DFT results

r²SCAN predicts that a Zn atom (bonded to 5 O; 3.73 Å from the defect) at an O vacancy (charge 0; the missing O was bonded to 1 Ga and 2 Zn; nearest metals Ga at 1.6 Å, Zn at 1.7 Å, Zn at 2.4 Å, Zn at 2.8 Å and Zn at 2.8 Å) in amorphous Ga-Zn mixed oxide with a molar Ga-to-Zn ratio of 1:5 (remark: not checked against measurements; a learned potential made the glass; with the core hole its sign may differ) has an initial-state Zn 1s binding-energy shift (relative to its element's mean in the defect-free film) of -0.15 eV and an initial-state Zn 1s binding-energy shift (relative to the same atom without the defect) of 0.10 eV. LAK on r2SCAN geometries gives an O atom (bonded to 2 In and 1 Ga; 3.82 Å from the defect) at an O vacancy holding one H (charge -1; as H on metal; the missing O was bonded to 2 In and 1 Zn; nearest metals In at 1.6 Å, In at 2.1 Å, In at 2.2 Å, Zn at 2.6 Å and Zn at 3.1 Å) in amorphous In-Ga-Zn oxide (In:Ga:Zn = 3:1:1) (remark: such values missed their lab check; a learned potential made the glass; it may ionize in a larger cell; metals trap two of the electrons, and in HSE06 such forms are almost never as stable as charge +1) a quadrupole coupling C_Q of ¹⁷O of 4.92 MHz. r²SCAN predicts that Au_i migration in bixbyite In2O3 (path: the lowest for long-range travel, charge +1) (remark: not checked against measurements) has a migration barrier at a hydrostatic volume change of -1.5% of 1.061 eV, a migration barrier at a hydrostatic volume change of +1.5% of 0.920 eV, a migration barrier at -2% biaxial strain in the (001) plane in the most favourable orientation of 1.044 eV, a migration barrier at +2% biaxial strain in the (001) plane in the most favourable orientation of 0.849 eV, a migration barrier at -1% strain under uniaxial stress along [110] in the most favourable orientation of 1.008 eV and a migration barrier at +1% strain under uniaxial stress along [110] in the most favourable orientation of 0.966 eV. r2SCAN+rVV10 predicts that the reaction Hf(NO3)4 → HfN4O12* (with its ring open) at a full inhibitor layer of butanethiol (bound by BuSH → C4H9S* + ½ H2; 5.7 per nm²) on bare (0001) face of ruthenium (1.57 nm² of surface per supercell) (remark: not checked against measurements; a product has no bond to the surface, and might desorb; the inhibitors move aside, over an unknown barrier) has a reaction energy (from the separated reactants to the adsorbed products) of -0.93 eV. rev-vdW-DF2 on r2SCAN+rVV10 geometries gives the reaction Si-CH3 + HF → Si-F + CH4 of one molecule with one Si-CH3 bond in organosilicate glass (SiCOH) with two methyl groups to three Si (modelled as Si27C18O45H54) (at one 1.84 Å bond picked as typical, with the attacked Si bonded to 3 O and 1 C, and the leaving C to 3 H and 1 Si at angles of 110°, 111° and 111° to the bond) (remark: barely checked against measurements; the glass is a bond-switching model; probably about 0.2 eV too low, to judge by coupled cluster on molecules) a transition-state energy (relative to the free gas and the empty glass) of 1.45 eV and an activation barrier (from the molecule's lowest state beside the bond) of 1.85 eV. B2GP-PLYP-D3(BJ)//ωB97X-D3(BJ) predicts that gaseous CoI(CO)⁺ (quartet, cation of: carbonyliodocobalt) (remark: the doublet is spin-contaminated, so the true gap may differ much; a ground state's spin is unsure) has an electronic energy of the doublet relative to the quartet of -0.09 eV. r2SCAN+rVV10 with HSE06 band edges predicts that substitutional Hf on the Mo site in 2H-MoSe2 (at the chemical-potential limit giving the lowest formation energy, Δμ(Hf) = -2.36 eV, Δμ(Mo) = 0 eV (elemental references)) (remark: a lower state may be missing; not checked against measurements) has a formation energy with Fermi level at valence band top (charge 0) of 1.62 eV. one-shot HSE06 on r2SCAN+rVV10 orbitals and geometries gives a free-standing (101) slab of tetragonal (P42/nmc) HfO2 with 5 cation layers (Miller indices refer to a 3.6 × 3.6 × 5.2 Å cell, 1 O per 45 Å² cell on each surface replaced by 2 Cl each) (remark: this method missed its lab check; the k-mesh can miss a band edge) an ionisation energy (from the bulk band edge, mean of both faces) of 9.40 eV. rev-vdW-DF2 predicts that CH3N(CH3)CHCH2 on Al/Ni-terminated NiAl(110) has a zero-point energy change on adsorption of 0.04 eV, a net Bader charge on the adsorbate of -0.38 e, a work function change on adsorption (one adsorbate per 0.94 nm²) of -1.31 eV and a highest harmonic wavenumber of the adsorbate of 3096 cm-1. LC-ωPBE-D3(BJ)/SMD//B3LYP-D4 gives aqueous-phase oxidation by the HO2⁻ anion of the Si–H bond in SiGe modeled as a Si(GeH3)(SiH3)(OH)–H cluster (stepwise oxidation mechanism, 3 additional explicit waters, etchant concentration 1 mol/L) (remark: this method missed its lab check) a Gibbs energy barrier at 25 °C (largest rise from the reactants or any minimum reached first) of 88.3 kJ/mol and a log10 of the Eyring rate per bond in s⁻¹ (25 °C, 1 mol/L of etchant) of -2.7. r2SCAN-D4//ωB97X-D3(BJ) predicts that the gas-phase dissociative electron attachment e⁻ + ZrCl(NMe2)2 → Zr(NMe2)2⁻ + Cl (remark: not checked against measurements) has a thermochemical threshold energy at 0 K of 5.18 eV. RPBE//rev-vdW-DF2 predicts that the reaction SiH2Br* → SiHBr* + H* on Si-terminated ZrSi2(021) (axes c < a < b) has an activation barrier from the adsorbed reactant of 0.57 eV. RPBE//r2SCAN+rVV10 predicts that the reaction SnH4(g) → SnH3* + H* (dissociative adsorption) at neighbouring atoms of two dimers in one row (bare Ge and bare Ge) on clean Si(001)-(2×1) (slab model with a 2.36 nm² lateral cell) (remark: not checked against measurements) has an adsorption energy before reaction (negative if bound) of -0.01 eV. PBEsol ΔSCF on r2SCAN+rVV10 geometries gives an N atom (in C4H13N2Si; bonded to 2 C and Si) of the adsorbed product of the step O-H* + SiH(NMe2)3 → O-SiH(NMe2)2* + HNMe2 on amorphous SiO2 with 4.1 OH groups/nm² (0.69 nm⁻² coverage) (remark: its lab check passed, but had no case like this; one small patch, and a learned potential made the glass; the surface is metastable, as it has a lower form; the product may have lower forms) a core-level N 1s binding energy (from the vacuum level of the adsorbate-free surface, calibrated to one measured line) of 404.23 eV. detailed balance with unit sticking on rev-vdW-DF2 predicts that CH3C(O)CHCCH2 on Al/Sc-terminated Al3Sc(111) (remark: this method missed its lab check on binding energies) has a log10 of the desorption rate constant in s⁻¹ (200 °C) of -14.8, a log10 of the desorption rate constant in s⁻¹ (300 °C) of -8.8 and a log10 of the desorption rate constant in s⁻¹ (400 °C) of -4.7. LDA on r2SCAN+rVV10 geometries gives the Ni(111)/w-GaN(0001)/Ni(111) capacitor in short circuit (8 cation layers thick, fcc Ni strained to match the film, abrupt interfaces, single domain) (remark: the same calculation in r2SCAN+rVV10 missed its lab check; includes any change in the interface's bonding) a change in the electron barrier on polarization switching (pointing away from the electrode minus toward it) of -0.45 eV. optB88-vdW//rev-vdW-DF2 predicts that the dissociation of cyclo[CH2CH2CH2CHCHCH]* into chd* and H* on the Mo(321) surface (chd: 1,3-cyclohexadiene) (remark: the same calculation in rev-vdW-DF2 missed its lab check) has an activation barrier from the adsorbed reactant of 0.47 eV. B2GP-PLYP-D3(BJ)//ωB97X-D3(BJ) predicts that the gas-phase ion-pair formation e⁻ + TiCl(OMe)2 → Ti(OMe)2⁺ + Cl⁻ + e⁻ (remark: not checked against measurements) has a thermochemical threshold energy at 0 K of 7.73 eV. RPBE predicts that the Si adatom on the Pd/Si-terminated (10-10) surface of Fe2P-type Pd2Si (unreconstructed surface, lowest-energy termination) (remark: not checked against measurements; the crystal distorts easily, so it may depend on the cell) has an effective formation energy (against the bulk, stoichiometric crystal at 300 °C) of 0.69 eV. GGA-PBEsol gives the band of the Ge-H stretch of GeH bonded to Cl and two Si (one mode per cell) at the reacting site before the step Cl* + H* → HCl(g) (with one atom from each of two neighbouring top atoms that aren't dimerised (GeH-Cl and GeH-H); each site atom also has an outer H) on otherwise H-passivated Si(001)-(2×1) surface (computational cell 2.4 nm² in area) a mean length of the stretching bonds of 1.557 Å. CCSD(T)//ωB97X-D3(BJ) predicts that the WF5 + Cl⁺ + 2e⁻ channel in the electron ionization of gas-phase WF5Cl (remark: not checked against measurements; some of this molecule's thresholds have a large triples correction) has a thermochemical threshold energy at 0 K of 16.11 eV. r²SCAN gives LiNbO3 (space group R3c) (structure type LiNbO3, tensile axis ∥ [2-1-10], other σ_ij = 0) (remark: not checked against measurements) an engineering tensile strain at the peak stress of 8.1 %. r2SCAN + T-matrix and Boltzmann transport predicts that substitutional La on the In site in ZnInGaO4 (space group R3m) (ordered structure, neutral defects, concentration 1 × 10²⁰ cm⁻³, directionally averaged) (remark: this method missed its lab check; the real, disordered material conducts heat much less well) has a lattice thermal conductivity at 300 K (free paths limited by boundaries to 20 nm) of 5.35 W/(m K), a lattice thermal conductivity at 300 K (free paths limited by boundaries to 100 nm) of 9.26 W/(m K) and a lattice thermal conductivity at 300 K (free paths limited by boundaries to 1000 nm) of 15.4 W/(m K). r2SCAN+rVV10 predicts that tetragonal (P4mm) BaTiO3(001) sandwiched between IrO2-terminated SrIrO3(001) electrodes under short-circuit conditions (single-domain BaO-terminated slab, 17 cation layers thick, cubic perovskite SrIrO3 constrained to the slab's in-plane lattice, abrupt contacts) (remark: the same calculation in HSE06 missed its lab check; a band edge is near the Fermi level in r2SCAN+rVV10, so carriers may spill into the film) has an electron barrier (interface that the polarization points away from) of 0.98 eV, an electron barrier (interface that the polarization points toward) of 0.19 eV, a hole barrier (interface that the polarization points away from) of 1.22 eV and a hole barrier (interface that the polarization points toward) of 2.01 eV.